DFT results

Task: estimate the HSE06 result for FeGa2Si (P6_3/mmc) (-3.6% equibiaxial strain in (0001), other strain components zero).
Answer: calculated Eg 0.00 eV

Task: estimate the OFR2 result for Zr3In2Ga (P4/mmm).
Answer: calculated Eg 0.00 eV

Q: What does optB88-vdW give for rhombohedral Ca3SiO5 (R3m) (+0.5% uniaxial strain along [0001])?
A: The calculated Eg is 3.42 eV.

Task: estimate the HSE06 result for SrInF6 (Fm-3m) (in the unit cell of CaInF6).
Answer: calculated Eg 0.00 eV

Q: What does HSE06 give for Ca2CoO3 (Immm)?
A: The calculated Eg is 2.50 eV.

Q: What does MS-B86bl give for WNi3Mg2 (P4/mmm)?
A: The calculated Eg is 0.00 eV.

Task: estimate the HSE06 result for ordered Mg0.25Zn0.75S0.5Se0.5 (Amm2).
Answer: calculated Eg 2.84 eV

Task: estimate the r²SCAN result for CuO (F-43m) (+2.4% axial strain in the [110] direction).
Answer: calculated Eg 0.00 eV